DFT results

| compound | functional | remark | result |
|---|---|---|---|
| Cu3Co on amorphous SiO2 | r2SCAN with HSE06 band edges | a learned potential made the glass; doubtful | p-type Schottky barrier 5.098 eV |
| CaSi/CdS(10-10) | r²SCAN | - | interfacial energy -1.67 J/m2 |
| Zr3Cu4Si2 on 4H-SiC(000-1) | r2SCAN with HSE06 band edges | this method failed its lab check | n-type Schottky barrier 0.78 eV; p-type Schottky barrier 2.35 eV |
| Tl(0001)/Ta<sub>2</sub>O<sub>5</sub>(100) interface | r2SCAN+rVV10 with HSE06 band edges | - | n-type Schottky barrier 0.40 eV |